an isolated slab with 8 metal-atom layers built from bulk P21/c Hf0.5Zr0.5O2 in the (-101) orientation (Hf and Zr in alternate planes, with 4 H2O taken up on each face per 35 Å² cell) was studied in r²SCAN+rVV10 (remark: not checked against measurements; some molecules are loosely bound and turn easily; sensitive to the arrangement of H), where its absolute vacuum-level difference between the two surfaces equals 0.00 eV and its Δ(E_vac − E_VBM) relative to the bare film (bulk VBM, mean of the two faces) equals 0.25 eV.
a free-standing (100) film of 6 cation layers cut from antipolar orthorhombic (Pbca) HfO2 (indexed on a 10.0 × 5.2 × 5.0 Å cell, with 1 HF taken up on each face per 26 Å² cell) was studied in HSE06 on r²SCAN+rVV10 geometries (remark: not checked against measurements; sensitive to the arrangement of H), where its absolute vacuum-level difference between the two surfaces equals 0.00 eV and its Δ(E_vac − E_VBM) relative to the bare film (bulk VBM, mean of the two faces) equals 0.49 eV.